Computed values

DFT-LDA run on bcc Fe [Im-3m] finished: electronic DOS in a window of about ±0.2 eV centered on the Fermi energy = 1.034 states/eV per atom, Fermi velocity averaged over the Fermi surface = 3.892 10⁵ m/s, spin polarisation near the Fermi level = 43.39 %, largest single-site spin moment (m_max) = 2.132 μ_B [observed: ordered moment = 2.2 μB (bcc, for Fe, 0 K, neutron diffraction)]
vdW-DF-C09 run on lutetium orthoaluminate [R3c] finished: cell volume per atom = 10.0 A^3/atom
DFT (PBE) run on Ta2W2Mo [Fmm2], (010) surface plane, 9.1 Å thick film (remark: doubtful) finished: electronic DOS in a window of about ±0.2 eV centered on the Fermi energy = 0.711 states/eV per atom
DFT (PBEsol) run on Ge2HfSi3N8 [Pm] finished: calculated density = 5.116 g/cm^3, mean nearest-neighbour distance = 1.775 Å, lattice constant a = 7.918 Å, lattice parameter b = 3.041 Å, unit-cell parameter c = 7.951 Å, β angle of the conventional unit cell = 118.2 °